Calculated properties

Q: What does PBEsol + Boltzmann transport with a constant relaxation time give for cubic Pd₃Bi₂S₂ (I2₁3) (structure optimized with r2SCAN) (remark: the same calculation in r2SCAN missed its lab check on Hall coefficients for a constant mean free path)?
A: The 295 K ordinary Hall coeff. (low field, − for electrons, + for holes) is 10.3 ×10⁻¹⁰ m³/C.

Task: estimate the RPBE//rev-vdW-DF2 result for an adsorbed chlorine atom on Si-terminated TiSi₂(111) (C54 phase) in the presence of 18.4 preadsorbed Si atoms per nm² (1.36 nm² of surface per periodic cell) (remark: the same calculation in rev-vdW-DF2 missed its lab check on clean surfaces; the surface itself rearranges; the layer rearranges into a lower form than its reference; an adsorbed state may be short-lived; the layer is metastable).
Answer: energy of adsorption (negative = exothermic) -3.58 eV and change in adsorbate binding energy from the clean surface (positive = weakened, negative = strengthened) -0.71 eV

Task: estimate the RPBE ΔSCF on r²SCAN+rVV10 geometries result for a surface Ru atom (bonded to 2 H and 9 Ru; level with the adsorbate-free surface's top heavy atom) beside the adsorbed product of the step SiH2Cl* → SiH2* + Cl* (earlier: SiH2Cl2 dissociates at its bond to Cl) on bare Ru(0001) (coverage 0.99 per nm²) (remark: its lab check passed, but had no case like this; two H had left the Si atom beforehand, which the equation doesn't show; the product may have lower forms).
Answer: Ru 3d5/2 BE (vs. E_F, one-point calibration to experiment) 279.76 eV and XPS chemical shift of Ru 3d5/2 from the substrate component -0.23 eV

Q: What does PBEsol ΔSCF on HSE06 geometries give for an Al atom (bonded to 5 O at 1.78 to 2.00 Å; 3.6 Å into the amorphous Al2O3 from the interface at the N face (000-1) of GaN) in a stack of GaN(0001)–Al₂O₃ interface structure (remark: atoms' shifts narrowly missed their lab check; one small model of the interface; the glass has partly ordered; the frozen core made Al's shifts 12% off in test molecules)?
A: The ΔE_B(Al 2p) referenced to the average line position inside the a-Al₂O₃ layer is -0.21 eV, the initial-state Al 2p core-level shift with respect to the average line position inside the a-Al₂O₃ is -0.19 eV and the core-hole screening contribution to the Al 2p shift with respect to the average line in the interior of the amorphous Al₂O₃ is -0.02 eV.

Task: estimate the ωB97M-V//r²SCAN+rVV10 result for MeOH adsorbed on bare β-Si3N4(0001) (coverage 0.67 per nm², reacted: split into CH3O (on Si) and H (on N), 1 O-H bond opened) (remark: not checked against measurements; the surface is metastable, as it has a lower form).
Answer: adsorption energy of the reacted state relative to the gas-phase molecule (negative if exothermic) -4.01 eV

Q: What does PBE0-D3(BJ)//ωB97X-D3(BJ) give for the gas-phase ion-pair formation e⁻ + Ru(PhEt) → Ru⁻ + PhEt⁺ + e⁻ (PhEt: ethylbenzene) (remark: not checked against measurements; an atom's spin-orbit lowering may be too small)?
A: The thermochemical threshold at 0 K is 9.53 eV.

Task: estimate the PBEsol + Boltzmann transport result for cubic HfRh₃ (Pm3̄m) (remark: the same calculation in r2SCAN missed its lab check).
Answer: phonon-limited electron mean free path at 295 K, calculated as ρλ divided by the phonon-limited resistivity 6.41 nm and electronic mean free path at 295 K, weighted by contribution to the current 7.87 nm

Q: What does LAK on r²SCAN geometries give for an O atom (bonded to 2 In and 1 Zn; 2.86 Å from the defect) at an O vacancy (charge +2; the missing O was bonded to 4 In; nearest metals In at 2.1 Å, In at 2.3 Å, In at 2.6 Å, In at 2.7 Å and Zn at 3.0 Å) in amorphous In-Zn oxide (In:Zn = 1:1) (remark: such values missed their lab check; a learned potential made the glass; includes a lasting rearrangement of the glass)?
A: The ¹⁷O quadrupole coupling constant (C_Q) is 4.66 MHz.

Task: estimate the harmonic transition-state theory on RPBE//rev-vdW-DF2 result for the reaction Ta(NH)Br5* → Ta(NH)Br4* + Br* on N-terminated ε-TaN(10-11).
Answer: log10(k_f/s⁻¹) at 200 °C 12.3, log10(k_f/s⁻¹) at 300 °C 12.3, log10(k_f/s⁻¹) at 400 °C 12.3 and log10 of the site-normalized backward rate constant in s⁻¹ at unit coverages, 300 °C -13.0

Q: What does DFT-r2SCAN give for a Zn atom (bonded to 4 O; 3.87 Å from the defect) at an O vacancy holding one H (charge -1; as H on metal; the missing O was bonded to 4 In; nearest metals In at 1.9 Å, In at 2.2 Å, In at 2.3 Å, In at 2.7 Å and Zn at 2.9 Å) in amorphous indium zinc oxide with an atomic In:Zn ratio of 1:2 (remark: such values missed their lab check; a learned potential made the glass; it may ionize in a larger cell; metals trap two of the electrons, and in HSE06 such forms are almost never as stable as charge +1)?
A: The ⁶⁷Zn NQCC (C_Q) is -16.9 MHz and the EFG asymmetry parameter η is 0.34.

Q: What does harmonic transition-state theory on RPBE//rev-vdW-DF2 give for the reaction Ru(acac)* → Ru(CH3C(O)CC(CH3)O)* + H* on Al-terminated RuAl(100) (acac: acetylacetonate) (remark: the barrier may be too low, as DFT didn't follow the whole path)?
A: The log10(k_f/s⁻¹) at 200 °C is 0.0, the log10(k_f/s⁻¹) at 300 °C is 2.3, the log10(k_f/s⁻¹) at 400 °C is 3.9 and the log10 of the site-normalized backward rate constant in s⁻¹ at unit coverages, 300 °C is 6.8.

Q: What does harmonic transition-state theory on rev-vdW-DF2 give for the reaction CH3CH(C)CH3* → CH3C(C)CH3* + H* on Al-terminated γ-TiAl(110) (remark: this method missed its lab check on barriers)?
A: The log10(k_f/s⁻¹) at 200 °C is 5.4, the log10(k_f/s⁻¹) at 300 °C is 6.8, the log10(k_f/s⁻¹) at 400 °C is 7.8 and the log10 of the site-normalized backward rate constant in s⁻¹ at unit coverages, 300 °C is 5.1.

Q: What does DFT-r2SCAN give for an O atom (of a hydroxyl; neighbours Zn at 1.98 Å (which has 4 O), In at 2.19 Å (5 O), In at 2.53 Å (6 O); H at 0.970 Å; 0.97 Å from the defect) at interstitial H (charge +1; as a hydroxyl; nearest metals Zn at 2.3 Å, In at 2.6 Å, In at 2.8 Å, Ga at 2.8 Å and Zn at 3.3 Å) in amorphous indium gallium zinc oxide with an atomic ratio of In:Ga:Zn = 1:1:2 (remark: not checked against measurements; a learned potential made the glass; without the cell's charged background, about 0.2 eV higher per unit of positive charge; with the core hole its sign may differ)?
A: The O 1s binding energy shift in the initial-state approximation, relative to the O mean in the pristine film is 1.26 eV and the O 1s binding energy shift without final-state effects, relative to the same atom in the absence of the defect is 1.46 eV.

Task: estimate the HSE06-D3(BJ)//r²SCAN+rVV10 result for the reaction O-H* + Zr(NMe2)4 → O-Zr(NMe2)3* + HNMe2 (Zr(NMe2)4 = tetrakis(dimethylamido)zirconium) on hydroxylated m-ZrO₂(1̄11) with 4.5 bridging OH/nm² (cell footprint 1.33 nm²) (remark: r2SCAN+rVV10 missed its lab check on barriers; a lower path may exist; includes a rearrangement of the surface).
Answer: ΔE‡ (from the adsorbed state) 0.45 eV

Q: What does r²SCAN+rVV10 give for the reaction Si-H + H2O → Si-OH + H2 of one molecule with one Si-H bond in a-SiN:H ([H] = 20 at.%, cell composition Si₄₄N₆₂H₂₆) (at one 1.49 Å bond picked for a low transition state, with the attacked Si bonded to 1 H and 3 N, and the leaving H to 1 Si, before the molecule comes) (remark: the glass is a bond-switching model)?
A: The net Bader charge of the silicon atom under attack is 3.00 e and the QTAIM charge of the leaving H atom is -0.69 e.

Task: estimate the DFT (LDA) result for a 5-layer stack of WS2 in AbA BcB CaC AcA CaC stacking (sites lettered from the bottom, anions in capitals) (remark: not checked against measurements).
Answer: VBM relative to the vacuum level above -5.309 eV and CBM energy referenced to the top-surface vacuum level -4.371 eV